Computed values

Calculations on GeSiS4 in I-4 with GW (G₀W₀@PBE) yield a calculated smallest direct gap of 4.023 eV.

With DFT-PBE, we obtain for NbTaK2S6 in P4/m (at 6 GPa) a volume of 21.0 Å³ per atom.

With DFT-PBE, we obtain for Cr2TaZr3 in Fd-3m a volume of 18.5 Å³ per atom.

With PET-MAD-S 1.6 (machine-learned potential), we obtain for InSc2YN4 in R3m (+1.5% biaxial strain in the (0001) plane) a volume of 12.7 Å³ per atom.

Calculations on Cd4Zn2SeTe5 in Pmm2 with DFT-PBEsol (remark: doubtful) yield a mean clamped-ion dielectric constant of 9.913 and a static refractive index n(0) averaged over directions of 3.148.

Calculations on Tl-2201 (CuBa2Tl2O6) in I4/mmm (-1% uniaxial strain along [001]) with DFT-PBEsol (remark: doubtful) yield a uniaxial tensile stress (negative in compression) of -0.947 GPa.

Calculations on AlScIn2N4 in P3m1 with DFT-PBEsol yield an electron band mass of 0.17 m₀.

Calculations on LiAsI4 in C2/m with PBEsol+D3 yield a volume of 31.5 Å³ per atom.

With rigid-ion Morse (force field), we obtain for SnSiO4 in P21/c (at 7.5 GPa) a volume of 9.8 Å³ per atom.

With rev-vdW-DF2, we obtain for VCrTe4 in P-6m2 a magnetic moment per atom of 0.14 μB/atom.

Calculations on AlYSc2N4 in C2/m with revPBE yield an electron band mass of 0.30 m₀.

Calculations on Ti2Zr2Si3Ge in Pm (+2.4% biaxial strain in the (100) plane) with PET-OMat-S (machine-learned potential) yield a volume of 17.3 Å³ per atom.

Experimentally, HfTiO4 (Pbcn) has a density of 7.21 g/cm³. With DFT-PBEsol, we obtain for HfTiO4 in R-3m a ρ_calc of 8.161 g/cc, a mean NN distance of 2.088 Å, a unit cell dimension a of 3.491 Å, a c-axis lattice parameter of 16.79 Å and an average nearest-neighbor distance at the 8-coordinate Ti site of 2.097 Å.

With revPBE, we obtain for KZnP in P63/mmc (+2% biaxial strain in the (0001) plane) a calculated smallest direct gap of 0.729 eV.

Calculations on NbZrPb2O6 in P4mm with MACE-MPA-0 (machine-learned potential) yield a bulk modulus B of 107 GPa.

With revTPSS, we obtain for MoWN2 in P-3m1 (+0.75% shear strain between [1-100] and [0001]) a density of states N(E) averaged over approximately EF ± 0.2 eV of 0.430 states/eV per atom and an average Fermi velocity of 7.457 10⁵ m/s.